Q: What does r2SCAN give for fcc Al(111) with one adsorbed H atom per cell (111 Å² surface cell)?
A: The mean interatomic distance of bonded Al–H pairs linking added atoms and substrate is 1.91 Å.